DFT results

We ran harmonic transition-state theory on optB88-vdW//rev-vdW-DF2 on the reaction Ru(dmpd)2* → Ru(CH3C(CH)CHC(CH2)CH3)(dmpd)* + H* on Ru(0001) precovered with 10.1 H per nm² (1.59 nm² cell, dmpd: 2,4-dimethylpentadienyl) (remark: the same calculation in rev-vdW-DF2 missed its lab check on clean surfaces' barriers; the barrier may be too high, as the path starts above the reactants' lowest state; the search may have missed a lower arrangement of the layer; any barrier to entering the layer is left out; only an estimate, as no saddle converged; may be too fast, as any rise to the separated fragments isn't counted) and found that its log10 of the unblocked reaction probability per gas-surface encounter at 300 °C (no blocking by the layer) is -2.5.

We ran harmonic transition-state theory on rev-vdW-DF2 on the reaction Rh(acac)(cod)* → Rh(cyclo[CH2CH2CHCHCH2CHCHCH])(acac)* + H* on Rh(111) precovered with 1.3 acac per nm² (1.57 nm² cell, acac: acetylacetonate, cod: 1,5-cyclooctadiene) (remark: this method missed its lab check on clean surfaces' barriers; any barrier to entering the layer is left out; may be too fast, as any rise to the separated fragments isn't counted) and found that its log10 of the unblocked reaction probability per gas-surface encounter at 300 °C (no blocking by the layer) is 0.0.